## Si(001)-(2×1) surface covered with adsorbed chlorine, band of the Ge-Cl stretch of Cl bonded to Ge (one mode per cell) at the reacting site before the step SiCl2(g) + Cl* → SiCl3* (at a surface Ge atom next to Si), computational cell 2.4 nm² in area
DFT-PBEsol results
remark: not checked against measurements
infrared intensity (per cell, field normal to the surface): 7.7 km/mol

## a-InGaZnO (In:Ga:Zn = 4:1:1), O atom (bonded to 4 In at 2.11 to 2.64 Å), quenched structure 4, no defects
DFT (r2SCAN) results
remark: such values missed their lab check; a learned potential made the glass
quadrupole coupling C_Q of ¹⁷O: -2.18 MHz
field-gradient asymmetry η: 0.55

## the gas-phase ligand exchange SiHCl3 + SiH2Cl2 → SiCl4 + SiH3Cl
transition-state theory with Eckart tunneling on PBE0-D3(BJ)//ωB97X-D3(BJ) results
remark: not checked against measurements
log10 of the rate constant in cm³ molecule⁻¹ s⁻¹ (100 °C, high-pressure limit): -38.9
log10 of the rate constant in cm³ molecule⁻¹ s⁻¹ (200 °C, high-pressure limit): -33.8
log10 of the rate constant in cm³ molecule⁻¹ s⁻¹ (300 °C, high-pressure limit): -30.4
log10 of the rate constant in cm³ molecule⁻¹ s⁻¹ (400 °C, high-pressure limit): -28.0

## Sn substituting for Ga near the a-SiO$_2$/a-InGaZnO$_4$ interface, z = 2.6 Å into amorphous InGaZnO$_4$, with z = 0 at interface 1
hybrid DFT (HSE06) results
remark: one site in one model; shallow levels aren't counted
stable charge across the gap of amorphous InGaZnO4: 1 e

## clean NiAl(110), Cl atom (bonded to Si; one of 2 alike) of intact adsorbed SiH2Cl2, coverage 1.08 × 10¹⁴ cm⁻²
PBEsol ΔSCF on r2SCAN+rVV10 geometries results
remark: its lab check passed, but had no case like this; partly dissociated, with a bond stretched by over 18%
core-level Cl 2p3/2 binding energy (from the Fermi level, calibrated to one measured line): 199.20 eV

## reaction cyclo[CH(SiH3)CHCHCHCH]* → (Cp)* + SiH3* on Sc/Si-terminated ScSi(010) (axes c < a < b)
r2SCAN+rVV10//rev-vdW-DF2 results
remark: the same calculation in rev-vdW-DF2 missed its lab check; the program warned about an electronic state
activation barrier from the adsorbed reactant: 0.44 eV

## bare HfO$_2$($\bar{1}$11) slab of the monoclinic polymorph, reaction HfCp(NMe2)3 → Hf(C5H5)(NMe2)2* + NMe2* (dissociative adsorption), slab model with a 1.31 nm² lateral cell
r2SCAN+rVV10 results
remark: the saddle covers only a later part of the step; the saddle may be that of another motion
Bader charge of the reacting O atom at the transition state: -1.35 e
Bader charge of the reacting N atom at the transition state: -1.22 e

## gas-phase electron-impact dissociative ionization TeBr + e⁻ → Te⁺ + Br + 2e⁻
ωB97M-V//ωB97X-D3(BJ) results
remark: not checked against measurements
thermochemical threshold energy at 0 K: 11.14 eV

## pseudomorphic Pd on bare TiC(100)
r2SCAN+rVV10 results
biaxial misfit strain (positive if stretched) (against its own fcc (100)): 11.1 %
biaxial misfit strain (positive if stretched) (against bcc (100) at the same volume per atom): -1.1 %

## F_O in amorphous In-Ga-Zn-O (In:Ga:Zn = 2:1:1), charge -1, as a fluoride ion, with two electrons trapped near it, with F bonded to Zn at 1.99 Å, Zn at 2.12 Å, In at 2.30 Å
DFT (r2SCAN) results
remark: a learned potential made the glass; in a larger cell the conduction band may take its electrons
highest harmonic wavenumber of the defect's atoms, with the host held: 363 cm-1
Bader charge of that F: -0.81 e

## a-Al$_2$O$_3$/a-In$_3$GaZn$_2$O$_8$ stack, O atom (bonded to 1 H at 1.01 Å, 1 Zn at 2.05 Å and 2 In at 2.19 to 2.34 Å; bonded to the added H; 4.0 Å into the amorphous In3GaZn2O8 from the interface) at an O vacancy with added 2 H (charge +4; 5.7 Å into the amorphous In3GaZn2O8 from the interface) in a stack
PBEsol ΔSCF on HSE06 geometries results
remark: atoms' shifts narrowly missed their lab check; one small model of the interface; includes a wider rearrangement of the stack; the passivant doesn't stay bonded at the defect; the defect has rebonded away from its first site
core-level O 1s binding-energy shift (relative to the same atom without the defect): 2.42 eV
initial-state part of the O 1s shift (relative to the same atom without the defect): 1.89 eV
final-state (screening) part of the O 1s shift (relative to the same atom without the defect): 0.53 eV

## MoSi$_2$ (space group I4/mmm), C11b phase, hydrostatic pressure fixed at −2 GPa
RPBE results
lattice constant a: 3.241 Å
lattice constant c: 7.923 Å
measured: MoSi2 (C11b, I4/mmm) at ambient pressure: a = 3.2, c = 7.86 Å

## the reaction SiCl2CH3* → SiClCH3* + Cl* on Ni(111)
r2SCAN+rVV10//rev-vdW-DF2 results
remark: the same calculation in rev-vdW-DF2 missed its lab check
activation barrier from the adsorbed reactant: 0.12 eV

## a-InGaZnO (In:Ga:Zn = 2:1:3), In atom (bonded to 5 O; 2.71 Å from the defect) at interstitial H (charge +1; as a hydroxyl; nearest metals Zn at 2.4 Å, Zn at 2.4 Å, In at 2.7 Å, In at 2.8 Å and In at 2.8 Å)
HSE06 on r2SCAN geometries results
remark: such values missed their lab check, which had only other elements; a learned potential made the glass
quadrupole coupling C_Q of ¹¹⁵In: 89 MHz

## acid ionization [TaCl(OH)$_4$(H$_2$O)](aq) ⇌ H⁺(aq) + [TaOCl(OH)$_3$(H$_2$O)]⁻(aq)
PBE0-D3(BJ)/SMD//B3LYP-D4 with no outer waters and a literature proton hydration energy results
remark: the same calculation in ωB97M-V/SMD missed its lab check; the method's mean absolute error on like measurements is 4.1 log units
pKa at 25 °C: 5.7

## α-PbO2-type TiO2 with 1 Al for Ti and 1 F for O in 16 formula units, lowest arrangement found, stress-free, space group P1
r2SCAN+rVV10 results
remark: not checked against measurements; the α-PbO2-type cell's phonons weren't tested
mean bond length of Ti: 1.937 Å
effective coordination number of Ti: 5.5
mean bond length of Al: 1.896 Å
effective coordination number of Al: 6